## zinc-blende GaAs, O-vacancy pair (OAs–VGa), charge -1, spin 1/2, about Cs symmetry, nucleus: As with 4 Ga at 2.45 to 2.47 Å, 4.16 Å from the atom with the most spin, mean of 2 alike, the lower in isotropic coupling's size of 2 such
HSE06 results
remark: rough, as it's sensitive to the k-mesh
⁷⁵As nuclear quadrupole coupling constant: 9.18 MHz
η_EFG: 0.26

## amorphous Al2O3 with 7.2 OH per nm², reaction [CH3S]* + Mo(CO)6 → [CH3S]Mo(CO)5* + CO at a full inhibitor layer of methanethiol (bound by MeSH + OH* → CH3S* + H2O; 4.5 per nm²), 1.11 nm² cell, gas at 10 Pa
transition-state theory on ωB97M-V//r2SCAN+rVV10 results
remark: not checked against measurements; one patch of a glass that a learned potential made; the slab has a lower form; with estimated vibrations
Arrhenius activation energy of the reaction from the adsorbed state at 250 °C: 1.24 eV
log k (base 10, k in s⁻¹) for the surface reaction from the adsorbed state at 250 °C: 0.9
log10 kr (reverse reaction, kr in s⁻¹) at 250 °C: 8.6
decadic logarithm of the reaction probability per incident molecule at 250 °C: -9.3